First-principles data

Calculations on intact adsorbed SiH3(NMe2) on hydroxylated m-HfO<sub>2</sub>(-111) with terminal and bridging OH coverages of 2.3 and 2.3 nm⁻² (at a coverage of 0.76/nm²) with r2SCAN on r2SCAN+rVV10 geometries yield an adsorption-induced vacuum level shift ΔE<sub>vac</sub> (relative to the surface without adsorbate) of -0.19 eV.
Calculations on intact adsorbed ZrCp(NMe2)3 on bare (-111) surface of monoclinic ZrO<sub>2</sub> (at a coverage of 0.75/nm²) with r2SCAN on r2SCAN+rVV10 geometries yield an adsorption-induced vacuum level shift ΔE<sub>vac</sub> (relative to the surface without adsorbate) of -1.04 eV.
Calculations on intact adsorbed PCl3 on bare α-Al2O3(0001) (coverage 0.73 per nm²) with r2SCAN on r2SCAN+rVV10 geometries (remark: at best metastable, as a reacted form is lower) yield an adsorption-induced vacuum level shift ΔE<sub>vac</sub> (relative to the surface without adsorbate) of -0.41 eV.